DFT results

[r²SCAN+rVV10] α-cristobalite SiO2(101) with 4.9 single silanols per nm², band of the bend of OH bonded to La and Si (the 3rd highest in wavenumber of 3 such; one mode per cell) at the reacting site after the step La-O-H* + HfCl4 → La-O-HfCl3* + HCl (earlier: LaCp3 binds at O-H and loses Cp as CpH, then H2O replaces the grafted group's Cp with OH, releasing CpH (twice)), 1.6 nm² cell (remark: such values missed their lab check in r2SCAN+rVV10; the product may have lower forms): harmonic vibrational frequency = 787 cm⁻¹, ν̃_harm with H replaced by ²H = 567 cm⁻¹
[HSE06 hybrid DFT] wurtzite gallium mononitride [P6₃mc, #186], As replacing N complexed with Mn replacing Ga (As_N–Mn_Ga), charge +2, spin 1, about C3v symmetry, nucleus: Ga with 4 N at 1.93 to 1.95 Å, 5.82 Å from the atom with the most spin, mean of 6 alike (remark: the isotropic part lacks core polarization): gallium-69 hyperfine parameter along the principal axis of weakest coupling = 2.01 MHz, gallium-69 hyperfine parameter along the principal axis of second-strongest coupling = 2.11 MHz, ⁶⁹Ga A-tensor eigenvalue of largest magnitude = 2.31 MHz
[rev-vdW-DF2] interstitial fluorine just below the silicon-terminated (110) surface of Mo₃Si, fluorine overlayer of 4.4 atoms/nm² (3 per cell), most loosely bound atom at its most stable interstitial site 2.15–4.3 Å deep, others left adsorbed: F height above the topmost atoms of the clean surface = -4.47 Å, d_min(F–Si) = 1.84 Å, d_min(F–Mo) = 2.07 Å, d(F–F) to the nearest other atom of the adlayer = 7.23 Å, atoms-in-molecules (AIM) charge of fluorine = -0.93 e
[r²SCAN+rVV10 on rescaled r²SCAN geometries] trigonal niobium subnitride [P-31m, #162], interstitial F atom (Fᵢ), alternative low-energy configuration, F coordinated to 6 Nb and 2 N, 2.17 Å from the closest Nb site of the defect-free lattice (remark: not checked against measurements): ΔE without ZPE vs. the lowest-energy r2SCAN site (F next to 4 Nb and 3 N) = 0.21 eV
[HSE06 (partly with r²SCAN force constants) + T-matrix and Boltzmann transport] wurtzite indium mononitride, Si replacing In (Si_In), direction-averaged, defect charge +1, carrier-phonon scattering not included (remark: the same calculation in r2SCAN missed its lab check on dopants that give free carriers; the defect's scattering is probably a little low): defect concentration at which κ_latt(300 K) is 10% below its defect-free value = 5.2e+18 cm^-3, defect concentration at which κ_latt(300 K) is 50% below its defect-free value = 1e+20 cm^-3
[harmonic transition-state theory on RPBE//rev-vdW-DF2] dissociation of adsorbed Ir(hfac)(CO)₂ into adsorbed Ir(CF₃C(O)CC(CF₃)O)(CO)₂ and adsorbed H on Ir(111) carrying 4.3 preadsorbed C₂H₅ per nm², 1.61 nm² cell, hfac: hexafluoroacetylacetonate (remark: the barrier may be too high, as the path starts above the reactants' lowest state; any barrier to entering the layer is left out; may be too fast, as any rise to the separated fragments isn't counted): log10(reaction probability per collision from the gas) at 300 °C, site blocking by the layer ignored = -37.6
[LAK on r²SCAN geometries] amorphous InGaZnO_x (In/Ga/Zn molar ratio 1/4/1), O atom (bonded to 2 In and 1 Ga at 1.84 to 2.27 Å), defect-free, melt-quenched sample 5 (remark: such values missed their lab check; a learned potential made the glass): ¹⁷O quadrupolar coupling constant C_Q = 5.27 MHz
[HSE06 on r²SCAN geometries] cubic elemental silicon [Fd-3m, #227], Pt substituting for Si at the vacancy-type Frank partial dislocation, Burgers vector 1/3⟨111⟩, line along ⟨110⟩, fault plane (111), core structure: 5/7 ring, with every atom fourfold, one defect per 15.4 Å of line (remark: not checked against measurements): stable q (core site, EF − EV = Eg/2) = 0.00 e, most stable charge state in the bulk with the Fermi level at mid-gap = 0.00 e, core-site defect level (0/-1) above bulk Ev = 0.71 eV, core-site defect level (-1/-2) above bulk Ev = 0.84 eV, ε(+2/+1) − E_VBM in the bulk = 0.07 eV, ε(+1/0) − E_VBM in the bulk = 0.35 eV
[r²SCAN+rVV10] bilayer of GaSe-type Ga2SSe (S-Ga-Ga-Se from the bottom) on ZrS2 midway between AbC AbbA and AbC BccB stacking, stacking sequence read from the bottom up, capital letters denote anions, lattice-matched by strain (remark: not checked against measurements): energy relative to AbC AbbA stacking = 20.24 meV per unit cell, vdW gap d_vdW (atomic plane to atomic plane) = 3.203 Å, ΔV (top vacuum − bottom vacuum) = 266.2 mV
[PBE0-D3(BJ)//ωB97X-D3(BJ)] gas-phase formation of MoO₂(SiCl₃)I and HI from MoO₂I₂ and SiHCl₃ by silylation (remark: not checked against measurements): enthalpy of activation at 298 K (singlet pathway, from separated reactants) = 149.8 kJ/mol
[r²SCAN with semicore states] non-crystalline In-Zn oxide of metal composition In:Zn = 1:2, O atom (bonded to 4 In at 2.13 to 2.53 Å), defect-free, melt-quenched sample 3 (remark: such values missed their lab check; a learned potential made the glass): ¹⁷O quadrupolar coupling constant C_Q = 2.33 MHz
[r²SCAN+rVV10] clean Al-adatom AlN(000-1)-(2×2) surface, reaction NH2N(CH3)2(g) → NH2* + N(CH3)2* (dissociative adsorption; NH2 goes to the N rest atom and N(CH3)2 to the Al adatom) at an adatom and the nearest rest atom (bare Al and bare N), surface cell area 1.00 nm²: transition-state interatomic distance of the N–N bond made in the reaction = 2.24 Å, d(N–Al) at the TS (bond formed) = 1.90 Å, R(N-N) in the transition-state geometry, bond broken = 1.98 Å, lower limit of the transition-state imaginary frequency = 318 cm⁻¹
[rev-vdW-DF2] hydroxylated wurtzite ZnO(0001), with 5.6 bridging OH per nm², ordered monolayer of the silanetriol C4H12O3Si (O-H* + R-Si(OH)3 → O-Si(OH)2R* + H2O, R = butyl), 3.7 molecules/nm², 2 per cell (remark: the polar slab has an unscreened field; the silanes aren't cross-linked; protons moved, so the layer isn't quite the equation's product; includes a rearrangement of the surface): number of gauche dihedrals in the tail chains = 0 per cell, mean number of adsorbate–substrate bonds = 2.5 per molecule, mean d(Si_mol–O_surf) = 1.67 Å, mean d(O_mol–Zn_surf) = 2.01 Å
[optB88-vdW//rev-vdW-DF2] elementary step Hf(N(CH₃)₂)4(NH₂)* → Hf(N(CH₃)₂)4* + NH₂* on the Hf/N-terminated HfN(100) surface (remark: the same calculation in rev-vdW-DF2 missed its lab check): Ea from the adsorbed reactant = 1.02 eV
[r²SCAN+rVV10] free-standing wurtzite (P6_3mc) GaN(0001) slab with 7 cation layers, 2×2 cell, 3 OH⁻ on the positive face and 3 H⁺ on the negative face, 1 Y substituting Ga per 35 Å² cell, dopants in the middle layers (remark: not checked against measurements): mean change on doping in the bond vectors of cation layer 7, counted from the polarization's positive face = 0.01 Å
[PBEsol on HSE06 geometries] cassiterite (tin(IV) oxide), Ag replacing Sn (Ag_Sn), charge -1, spin 1, about D2h symmetry, nucleus: Ag with 6 O at 2.12 to 2.14 Å, part of the defect and with the most spin: ∫(ρ↑ − ρ↓) dV over the atom's Voronoi cell = 0.776 electrons